First-principles data

| Compound | Space group | Method | Result |
|---|---|---|---|
| C$_2$H$_{18}$N$_{18}$ | P-1 | r2SCAN+rVV10 | mean net atomic charge of C from Bader analysis 1.46 e; mean net atomic charge of H from Bader analysis 0.45 e; mean net atomic charge of N from Bader analysis -0.61 e |
| MgCoMnF6 | P-31c | r2SCAN+U | mean net atomic charge of Mg from Bader analysis 1.79 e; mean net atomic charge of Co from Bader analysis 1.54 e; mean net atomic charge of Mn from Bader analysis 1.68 e; mean net atomic charge of F from Bader analysis -0.83 e |
| Cu$_2$O$_3$ | Cmmm | r2SCAN | mean net atomic charge of Cu from Bader analysis 1.37 e; mean net atomic charge of O from Bader analysis -0.91 e |
| ordered CoSb$_{0.75}$As$_{0.25}$ | Pmm2 | r2SCAN | mean net atomic charge of Co from Bader analysis -0.07 e; mean net atomic charge of Sb from Bader analysis 0.20 e; mean net atomic charge of As from Bader analysis -0.30 e |
| Mo$_3$CoB$_3$ | Cmcm | r2SCAN | mean net atomic charge of Mo from Bader analysis 0.82 e; mean net atomic charge of Co from Bader analysis -0.26 e; mean net atomic charge of B from Bader analysis -0.73 e |
| KGaI$_4$ | P2$_1$/c | r2SCAN+rVV10 | mean net atomic charge of K from Bader analysis 0.85 e; mean net atomic charge of Ga from Bader analysis 1.04 e; mean net atomic charge of I from Bader analysis -0.47 e |
| NiRh$_{14}$Ir | Amm2 | r2SCAN | mean net atomic charge of Ni from Bader analysis 0.31 e; mean net atomic charge of Rh from Bader analysis -0.01 e; mean net atomic charge of Ir from Bader analysis -0.22 e |
| Mg$_3$Ag$_4$Al | I4/mmm | r2SCAN | mean net atomic charge of Mg from Bader analysis 1.57 e; mean net atomic charge of Ag from Bader analysis -1.38 e; mean net atomic charge of Al from Bader analysis 0.83 e |
| CsCr5Se8 | C2/m | r2SCAN | mean net atomic charge of Cs from Bader analysis 0.81 e; mean net atomic charge of Cr from Bader analysis 1.26 e; mean net atomic charge of Se from Bader analysis -0.89 e |
| Cr$_2$N | P2/c | r2SCAN | mean net atomic charge of Cr from Bader analysis 0.80 e; mean net atomic charge of N from Bader analysis -1.59 e |
| RbNaCN2 | P2/c | r2SCAN | mean net atomic charge of Rb from Bader analysis 0.84 e; mean net atomic charge of Na from Bader analysis 0.87 e; mean net atomic charge of C from Bader analysis 1.54 e; mean net atomic charge of N from Bader analysis -1.62 e |
| BaRhCuSb2 | P4/nmm | r2SCAN | mean net atomic charge of Ba from Bader analysis 1.27 e; mean net atomic charge of Rh from Bader analysis -0.60 e; mean net atomic charge of Cu from Bader analysis -0.15 e; mean net atomic charge of Sb from Bader analysis -0.26 e |